{"formula": "perovskite KMgF3", "sg": "Pm-3m", "case": "neutral Mg vacancy (V_Mg), 40 atoms per supercell, pure elements as reference", "xc": "PBE+D3", "remark": "doubtful: it includes the strain energy of another functional's geometry", "E_form [eV]": 12.7}
{"formula": "Al13Os4", "sg": "P-1", "case": "neutral Al vacancy (V_Al) (site 4 of 7), in the osmium-rich limit, using a cell of 34 atoms", "xc": "PET-OMAD-S (machine-learned potential)", "E_form [eV]": 0.6}
{"formula": "CsVBr3", "sg": "P63/mmc", "case": "neutral vanadium vacancy (Vac_V), 30 atoms per supercell, pure elements as reference", "xc": "MACE-MPA-0 (machine-learned potential)", "remark": "not the ground state", "E_form [eV]": -0.2}
{"formula": "TaWMo2S8", "sg": "Pmm2", "case": "neutral Mo vacancy (V_Mo) (site 2 of 2), 24 atoms per supercell, pure elements as reference", "xc": "PET-OMat-S (machine-learned potential)", "remark": "doubtful: it includes the strain energy of another functional's geometry", "E_form [eV]": 6.4}
{"formula": "ordered W0.25Mo0.75N", "sg": "P-3m1", "case": "neutral Mo vacancy (V_Mo) (site 2 of 2), 32 atoms per supercell, pure elements as reference", "xc": "PBEsol", "E_form [eV]": 0.2}
{"formula": "KSn2AsBr2", "sg": "P-6m2", "case": "neutral Br vacancy, 24-atom cell, from the pure elements", "xc": "PBE", "remark": "doubtful", "E_form [eV]": 2.3}
{"formula": "TiSiC2", "sg": "R3m", "case": "neutral C vacancy (next to 3 Si and 1 Ti), under -1% of biaxial strain in the (0001) plane (on the ordered crystal's own axes), 64-atom cell, from the pure elements", "xc": "LAK", "remark": "doubtful: it includes the strain energy of another functional's geometry", "E_form [eV]": 2.9}
{"formula": "GeSi2N4", "sg": "P21/m", "case": "neutral Cu interstitial, 28-atom cell, from the pure elements", "xc": "PW91", "remark": "doubtful: it includes the strain energy of another functional's geometry", "E_form [eV]": 3.9}
{"formula": "LiMgPtSn", "sg": "F-43m", "case": "neutral Li vacancy (V_Li), 32 atoms per supercell, pure elements as reference", "xc": "RPBE", "remark": "doubtful: it includes the strain energy of another functional's geometry", "E_form [eV]": 0.2}
{"formula": "ordered Sc0.6In0.4N", "sg": "C2/m", "case": "neutral interstitial N (N_i), 30 atoms per supercell, pure elements as reference", "xc": "PBEsol", "E_form [eV]": 3.2}
{"formula": "beta-Si3N4", "sg": "P63/m", "case": "neutral H interstitial, 28-atom cell, N-rich", "xc": "PBE", "E_form [eV]": 3.6}
{"formula": "CuPt-ordered In0.5Ga0.5P", "sg": "R3m", "case": "neutral P vacancy (V_P) (next to 1 Ga and 3 In), 28 atoms per supercell, pure elements as reference", "xc": "PET-OMat-S (machine-learned potential)", "E_form [eV]": 1.7}
{"formula": "VMoN2", "sg": "P-6m2", "case": "neutral interstitial N (N_i), 32 atoms per supercell, pure elements as reference", "xc": "LDA", "remark": "doubtful: it includes the strain energy of another functional's geometry", "E_form [eV]": 2.3}
{"formula": "ordered Ta0.5Nb0.5Co2", "sg": "F-43m", "case": "neutral Ta antisite on the Co site (Ta_Co), 24 atoms per supercell, pure elements as reference", "xc": "PBE", "E_form [eV]": 0.6}
{"formula": "Li2CuO2", "sg": "Immm", "case": "neutral Li antisite on the Cu site (Li_Cu), 25 atoms per supercell, pure elements as reference", "xc": "PBE", "remark": "doubtful", "E_form [eV]": -1.9}
{"formula": "theta-TaN", "sg": "P-6m2", "case": "neutral H interstitial (H_i), in the tantalum-rich limit, using a cell of 36 atoms", "xc": "MS2", "remark": "doubtful: it includes the strain energy of another functional's geometry", "E_form [eV]": 1.0}